transition-state theory on optB88-vdW//r2SCAN+rVV10 (no better than guessing on published processes) predicts that the initial uptake of bis(ethylcyclopentadienyl)ruthenium after the inhibitor bis(dimethylamino)dimethylsilane (100 Pa; a full layer wherever it stays) on clean TiN(100) versus NH2/NH-terminated amorphous Si3N4 (4.3 and 4.3 nm⁻², respectively) (precursor at 10 Pa) (remark: r2SCAN+rVV10 missed its lab check on sticking probabilities; first steps on ideal surfaces, not a film's selectivity; one patch of a glass that a learned potential made; the limits are for a further step that takes 1 s or no time; the slab has a lower form; this approach missed its lab check on selectivity; uptake on Si3N4 is rough; uptake on TiN(100) is rough) has a lower bound of log10 of the TiN(100)-to-Si3N4 uptake-rate ratio at 350 °C of 9.8 and an upper estimate of the log10 relative uptake rate, TiN (100) versus Si3N4, at 350 °C of 11.8.